La<sub>2</sub>LuS<sub>3</sub> in P-3m1, #164
functional: r2SCAN
Lu quadrupolar coupling constant C<sub>Q</sub> (absolute value): 182 MHz
highest Lu NQR frequency: 39.0 MHz